Computed values

Within HSE06 on r²SCAN geometries, a Zn atom (bonded to 4 O at 1.88 to 2.09 Å) in amorphous InGaZnO4 (cooled at 3 K/ps) (defect-free, quenched sample 7) (remark: such values missed their lab check; a learned potential made the glass) is found to have a C_Q(⁶⁷Zn) of 23.7 MHz.